Simulation summary

compound, symmetry, theory, result
NbRh6Sn, No. 123, r2SCAN, average QTAIM charge of Nb 1.54 e; average QTAIM charge of Rh -0.40 e; average QTAIM charge of Sn 0.87 e
K2NiVS4, No. 70, r2SCAN+rVV10, average QTAIM charge of K 0.84 e; average QTAIM charge of Ni 0.51 e; average QTAIM charge of V 1.53 e; average QTAIM charge of S -0.93 e
Ti6Sn2N, Fm-3m, r2SCAN, average QTAIM charge of Ti 0.91 e; average QTAIM charge of Sn -1.72 e; average QTAIM charge of N -1.99 e
Y2Mg3Zn2, No. 12, r2SCAN, average QTAIM charge of Y 1.44 e; average QTAIM charge of Mg 0.65 e; average QTAIM charge of Zn -2.41 e
FeRhIrPd, No. 99, r2SCAN, average QTAIM charge of Fe 0.71 e; average QTAIM charge of Rh 0.06 e; average QTAIM charge of Ir -0.43 e; average QTAIM charge of Pd -0.34 e
NaBaEuSi3O9, No. 19, r2SCAN, average QTAIM charge of Na 0.89 e; average QTAIM charge of Ba 1.68 e; average QTAIM charge of Eu 2.19 e; average QTAIM charge of Si 3.31 e; average QTAIM charge of O -1.63 e
Ho(NO3)3, No. 14, r2SCAN+rVV10, average QTAIM charge of Ho 2.30 e; average QTAIM charge of N 0.90 e; average QTAIM charge of O -0.56 e
HfTiRh, P4/mmm, r2SCAN, average QTAIM charge of Hf 0.60 e; average QTAIM charge of Ti 1.00 e; average QTAIM charge of Rh -1.60 e